Calculated properties

Task: estimate the DFT (r2SCAN) result for W migration along the Σ9 (114)[1-10] symmetric tilt GB of bcc Mo (remark: this method missed its lab check).
Answer: migration barrier of the pair of substitutional W and a vacancy on Mo sites (along [1-10]) 1.41 eV, migration barrier of the pair of substitutional W and a vacancy on Mo sites (along [22-1]) 1.41 eV, migration barrier of the W interstitial or interstitialcy (along [1-10]) 1.00 eV and migration barrier of the W interstitial or interstitialcy (along [22-1]) 1.11 eV